Computed values

formula & space group & case & functional & result \\
\hline
In2GaAlO6 & P-6m2 & +2.25% uniaxial strain along [0001] & GW (G₀W₀@PBE) & computed lowest direct band-gap energy E_dir 3.624 eV \\
CdHgZn2S4 & P3m1 & - & PET-OMAD-S (machine-learned potential) & average volume per atom 22 Å3/atom \\